Computed values

r²SCAN run on Heusler MnRu2Sn (remark: not the ground state) finished: net magnetic moment = 0.80 μB/atom
mBEEF run on rhombohedral PdNiBr6 in R-3, rhombohedral (remark: not the ground state) finished: net magnetic moment = 0.25 μB/atom
DFT-LDA run on Sm2ZnIn in P4/mmm finished: net magnetic moment = 2.99 μB/atom
AM05 run on tetragonal Co2PtNi in I4/mmm, tetragonal, biaxial ε∥ = -2%, (100) plane finished: net magnetic moment = 1.15 μB/atom
HSE run on orthorhombic Ta2MnVPt4 in Cmmm, orthorhombic finished: net magnetic moment = 0.53 μB/atom
HSE12s run on FeRhCoSi in F-43m, +2% uniaxial strain along [001] finished: net magnetic moment = 1.50 μB/atom
r²SCAN run on tetragonal Ti3Mn2Fe in P4/mmm, tetragonal, (001) in-plane biaxial strain of +3%, no out-of-plane cell relaxation (remark: doubtful) finished: net magnetic moment = 0.51 μB/atom
DFT-LDA run on orthorhombic Hf2ZrVN4 in Pmmm, orthorhombic finished: net magnetic moment = 0.09 μB/atom
r2SCAN+rVV10 run on tetragonal Sr2Mn2OTe2F2 in I4/mmm, tetragonal, -1% strain applied along the [110] axis finished: net magnetic moment = 0.00 μB/atom
LDA (VWN) run on L12 MnNi3, under uniaxial strain of +2% in the [110] direction, other dimensions fixed finished: net magnetic moment = 1.12 μB/atom; vs lab value: unstrained MnNi3 (Cu3Au type, Pm-3m): saturation moment per atom 1.1 μB (0 K, ordered state)
DFT-LDA run on CsCl-type CoSi in Pm-3m, cubic finished: net magnetic moment = 0.09 μB/atom
r2SCAN+rVV10 run on tetragonal Y6Co4NiPd in I4/mmm, tetragonal, -2.4% strain applied along the [100] axis finished: net magnetic moment = 0.19 μB/atom